r2SCAN run on LiPdRhO4 in Imma finished: energy offset between the first and second valence bands = 0.15 eV
r2SCAN run on LaYAgIn in F-43m finished: plasma frequency ωp = 2.10 eV, Fermi velocity vF (rms) = 2.35 ×10⁵ m/s, ρ0 × λ = 31.2 ×10⁻¹⁶ Ω m²
r2SCAN+rVV10 run on NSe2Cl3 in P21/c finished: volume = 24.7 Å^3/atom
r2SCAN run on RhCuZn2 in P4/mmm finished: interband contribution to ε2 at 3 eV = 13, interband contribution to ε2 at 5 eV = 9.1
r2SCAN run on Au6Ga2Al in C2/m finished: volume = 17.8 Å^3/atom
r2SCAN run on Hf2Zr3TiN6 in C2/m finished: main component Vzz of the EFG tensor at Hf = 2.14 ×10²¹ V/m², ηQ(Hf) = 0.12, magnitude of the Hf quadrupole coupling constant = 174 MHz, highest ν_NQR(Hf) = 37.3 MHz, main component Vzz of the EFG tensor at Ti = -0.12 ×10²¹ V/m², ηQ(Ti) = 0.55
r2SCAN+rVV10 run on Cs2H2Po in C2/c finished: hole eff. mass (16° from a) = 2.5 m₀, hole effective mass along the b axis = 3.1 m₀, m* of holes at 16° from the normal to (001) = 3.4 m₀
r2SCAN run on MgZnGeO4 in Imma finished: volume = 10.2 Å^3/atom
r2SCAN run on DyMnGe in Pnma finished: main component Vzz of the EFG tensor at Mn = 1.57 ×10²¹ V/m², ηQ(Mn) = 0.74, magnitude of the Mn quadrupole coupling constant = 12.5 MHz, highest ν_NQR(Mn) = 3.46 MHz, main component Vzz of the EFG tensor at Ge = 5.28 ×10²¹ V/m², ηQ(Ge) = 0.22
r2SCAN+rVV10 run on Y2Ru in I4/mmm finished: lightness (L*) = 75, a* value = 1, color parameter b* = 5, C*ab = 5
r2SCAN+rVV10 run on rock salt PrAs finished: DOS at EF = 0.088 per eV per atom
r2SCAN run on RhAu2Zn2 in Cmmm finished: main component Vzz of the EFG tensor at Rh = 2.87 ×10²¹ V/m², ηQ(Rh) = 0.41, main component Vzz of the EFG tensor at Zn = 1.47 ×10²¹ V/m², ηQ(Zn) = 0.02, magnitude of the Zn quadrupole coupling constant = 4.34 MHz, highest ν_NQR(Zn) = 1.30 MHz
r2SCAN run on WCr2Al in Fm-3m finished: tungsten 5d occupation number per atom = 4.9, mean energy of the filled tungsten 5d states measured from the Fermi level = -2.95 eV, chromium 3d occupation number per atom = 5.2, mean energy of the filled chromium 3d states measured from the Fermi level = -2.27 eV, aluminum 3p occupation number per atom = 2.4, mean energy of the filled aluminum 3p states measured from the Fermi level = -3.51 eV
r2SCAN+U run on Ba4Bi3CuO12 in I4/mmm finished: barium 5p occupation number per atom = 5.9, mean energy of the filled barium 5p states measured from the Fermi level = -11.77 eV, bismuth 6s occupation number per atom = 1.0, mean energy of the filled bismuth 6s states measured from the Fermi level = -9.39 eV, bismuth 6p occupation number per atom = 1.1, mean energy of the filled bismuth 6p states measured from the Fermi level = -5.08 eV
r2SCAN+rVV10 run on C18H11IN2O in P-1 finished: distance to the convex hull = 262 meV atom⁻¹, cohesive energy = 5.40 eV atom⁻¹, ρ = 1.93 g cm⁻³, formation energy per atom including spin-orbit coupling = 0.009 eV atom⁻¹
r2SCAN+rVV10 run on CaSn2S5 in P-1 finished: Bader volume averaged over Ca sites = 14.3 Å3, Bader volume averaged over Sn sites = 16.7 Å3, Bader volume averaged over S sites = 29.1 Å3